At the ωB97M-V/SMD//B3LYP-D4 with no outer waters level, aqueous [ReO2(C6H6O7)(OH)(H2O)] (distorted octahedral, singlet, ligand bound by 1 alcohol O and 1 carboxyl O, protonated at carboxyl O ×2; ligand, in any protonation state: citrate) shows a q_IAO(Re) of 2.24 e, a net IAO charge of the citrate ligand of -0.93 e, a mean IAO partial charge per oxo oxygen of -0.54 e, a q_IAO(OH ligand) of -0.32 e, an IAO charge on the water ligand of 0.09 e and a most positive H atomic charge (IAO) of 0.436 e.